We ran HSE06 on r2SCAN geometries on an O atom (bonded to 3 In; 2.97 Å from the defect) at an O vacancy holding one H (charge +1; as H on metal; the missing O was bonded to 1 In and 2 Ga; nearest metals Ga at 1.9 Å, Ga at 2.2 Å, In at 2.8 Å, In at 3.4 Å and In at 3.5 Å) in amorphous In-Ga-Zn-O (In:Ga:Zn = 3:1:1) (remark: such values missed their lab check; a learned potential made the glass) and found that its C_Q (e²qQ/h) of ¹⁷O is 4.77 MHz.